Calculations on Cu2SrSb2 [P4/nmm] with r²SCAN yield a cell volume per atom of 22.4 Å3/atom.